Simulation summary

[DFT-PBEsol] CdHg4S3Te2 [R3m], on the lattice of MgHg4S3Te2: wavenumber of the lowest-lying optical phonon at the Brillouin zone centre (negative if imaginary) = 16.26 cm⁻¹
[DFT-PBEsol] Be4MgSe4Te [Imm2]: wavenumber of the lowest-lying optical phonon at the Brillouin zone centre (negative if imaginary) = 49.16 cm⁻¹
[DFT (r2SCAN)] AuMgCuZn [F-43m]: density ρ = 9.692 g/cm^3, avg. NN distance rNN = 2.691 Å, cell parameter a = 6.214 Å, mean distance between the magnesium site and the 8 closest atoms = 2.691 Å
[DFT (r2SCAN)] Ti2TaW5 [C2/m], +4.5% biaxial strain in the (001) plane: near-Fermi-level density of states (DOS, window half-width ≈ 0.2 eV) = 0.776 states/eV per atom, total energy per atom referenced to zero strain = 58.05 meV/atom, average in-plane normal stress (+ tensile, − compressive) = 13.37 GPa
[DFT (r2SCAN)] Mg3SnS4 [P4/mmm, no. 123], shear strain of +1.8% between the [100] and [001] directions: near-Fermi-level density of states (DOS, window half-width ≈ 0.2 eV) = 0.018 states/eV per atom, total energy per atom referenced to zero strain = 0.762 meV/atom, shear stress component = 0.690 GPa
[DFT (r2SCAN)] La7Al [Fm-3m, no. 225], fixed La7In cell: avg. NN distance rNN = 3.641 Å, mean distance between the aluminum site and the 12 closest atoms = 3.641 Å
[SevenNet-l3i5 (machine-learned potential)] Ba4ZnCuO6 [C2/m, no. 12]: volume per atom = 18.0 Å^3/atom
[Stillinger-Weber (force field)] HgZn3Se2Te2 [P3m1]: volume per atom = 26.5 Å^3/atom
[r2SCAN+rVV10] NiF3 [Pm-3m, no. 221]: near-Fermi-level density of states (DOS, window half-width ≈ 0.2 eV) = 0.138 states/eV per atom, spin polarisation near the Fermi level = 87.86 %, highest spin magnetic moment among all atomic sites = 1.047 Bohr magnetons
[evGW0@r2SCAN] AgLi2LaP2 [P-3m1, no. 164]: computed energy band gap = 0.68 eV
[DFT-PBEsol] ordered AlP0.4As0.2Sb0.4 [R3m, no. 160], -3% (0001) biaxial strain, out-of-plane dimension fixed (remark: without LO-TO splitting): highest optical phonon frequency at Γ = 450 cm⁻¹
[hybrid DFT (HSE06)] RbLiTeF6 [P312]: computed direct band gap = 5.370 eV